DFT results

At the rSCAN level, a neutral Ge-on-Si antisite defect (GeSi) in orthorhombic Ge1 Hf1 N4 Si1 (I2_12_12_1) (28-site supercell, all Δμ = 0 relative to the elemental phases) (remark: doubtful: it includes the strain energy of another functional's geometry) shows a defect formation energy of 2.85 eV.

At the MS2 level, a neutral Zn-site vacancy (VZn) in trigonal Mg1 O3 Zn2 (P-3m1) (24-site supercell, all Δμ = 0 relative to the elemental phases) (remark: doubtful: it includes the strain energy of another functional's geometry) shows a defect formation energy of 4.69 eV.